Simulation summary

At the r²SCAN+U+rVV10 level, MnTlICl$_2$ (space group P2$_1$/m, no. 11) shows an effective mass m$_n$* for electrons 6° away from the c axis of 0.54 m0, an electron effective mass along b of 1.6 m0 and a conduction-band effective mass 6° off the bc-plane normal of 2.4 m0.